Computed values

| Compound | Symmetry | Theory | Average interband ε₂ between 800 and 2500 nm |
|---|---|---|---|
| yttrium silicide (Y₆Si₅) | #72 | r2SCAN meta-GGA | 23 |
| intermetallic Sc₃HfZr₄ | #25 | r2SCAN meta-GGA | 32 |
| intermetallic TiPt₂Au | #59 | r2SCAN meta-GGA | 29 |
| Ta4CoSi | P4/mcc | r2SCAN meta-GGA | 39 |
| Cu8AuSe6 | R-3 | r2SCAN meta-GGA | 11 |
| Sc₂SiSe | #63 | r2SCAN meta-GGA | 18 |
| intermetallic Ca₂RhPdSn₄ | #38 | r2SCAN meta-GGA | 24 |
| BaPt4Zn9 | I4/mcm | r2SCAN meta-GGA | 47 |